{"formula": "clean Mo(110)", "case": "acetic acid adsorbed, 1.12 nm² cell", "xc": "r2SCAN+rVV10", "remark": "the adsorbed molecule has a nearly broken bond", "energy change on adsorption of the intact molecule (negative if bound) [eV]": -1.94}
{"formula": "HfO2:Be (Pca2₁, 3.12% cation-site substitution, 1.56% of O sites vacant for charge balance)", "case": "(001) film at +2% biaxial strain, one quasi-random Hf31BeO63 cell, single domain, axis 1 the long one and 3 along the polarization as counted from fluorite", "xc": "PBEsol", "remark": "not checked against measurements", "effective d33 of a film clamped by its substrate, along the film normal [pm/V]": -7.58}